At the TASK level, an O vacancy with 2 Al in place of Hf and Zr beside it near the interface of orthorhombic Hf0.5Zr0.5O2(100) on amorphous SiO2 (in orthorhombic Hf0.5Zr0.5O2, 0.3 Å from interface 1) (remark: one site in one model; a metastable level in HSE06; the same calculation in HSE06 missed its lab check) shows a transition level above valence band of orthorhombic Hf0.5Zr0.5O2 (+2/+1) of 1.13 eV, a transition level above valence band of orthorhombic Hf0.5Zr0.5O2 (+1/0) of 0.17 eV and a transition level above valence band of orthorhombic Hf0.5Zr0.5O2 (-1/-2) of 2.74 eV.